First-principles data

compound  system  theory  remark  activation barrier from reactants adsorbed at infinite separation [eV]
abstraction of one CH3CH(CH2)CH3 ligand from Al(CH3CH(CH2)CH3)3Cl* by RuCl(CO)3* to yield Al(CH3CH(CH2)CH3)2Cl* and Ru(CH3CH(CH2)CH3)Cl(CO)3* on Al/Ru-terminated RuAl(110)  -  optB88-vdW//rev-vdW-DF2  the same calculation in rev-vdW-DF2 missed its lab check; a much lower path may exist  1.78
surface reaction MoCl5* + SiI3* → MoCl4* + SiClI3* on an Mo/Si-terminated (110) slab of tetragonal MoSi2  -  optB88-vdW//rev-vdW-DF2  the same calculation in rev-vdW-DF2 missed its lab check  0.96
reaction Al(CH3)3Cl* + ZrCpCl2* → Zr(CH3)CpCl2* + Al(CH3)2Cl* on Al-terminated D023-ZrAl3(110)  -  RPBE//rev-vdW-DF2  -  1.41
reaction Rh(CH2CHCHCH2)(Cp)* + O* → Rh(cyclo[CCHCHCHCH])(CH2CHCHCH2)* + OH* on Rh(100)  -  optB88-vdW//rev-vdW-DF2  the same calculation in rev-vdW-DF2 missed its lab check; an adsorbate's ring lies on the surface, and has nearly left its metal; a lower path, on which other bonds change too, may exist  1.71
reaction Ru(cymene)(tmm)* + O* → Ru(cymene)* + CH2C(CH2)CH2O* on Ru(0001) precovered with 5.0 O per nm²  1.59 nm² cell, cymene: p-cymene, tmm: trimethylenemethane  optB88-vdW//rev-vdW-DF2  the same calculation in rev-vdW-DF2 missed its lab check on clean surfaces' barriers; a lower minimum lies just before the saddle; DFT didn't follow the whole path  0.03
the reaction MoHCp(CO)3* + O* → MoH(cyclo[CCHCHCHCH])(CO)3* + OH* on Mo(110) precovered with 11.4 O per nm²  1.75 nm² cell  optB88-vdW//rev-vdW-DF2  the same calculation in rev-vdW-DF2 missed its lab check on clean surfaces' barriers; a bond is so stretched that an adsorbate may be little more than its pieces; it may split as it lands; the layer rearranges into a lower form than its reference; the layer has a lower arrangement that the search missed; the barrier may be far too high, as the path may not begin at the reactant's lowest pose; the layer rearranges into a higher form than its reference, and a lower one may exist  2.46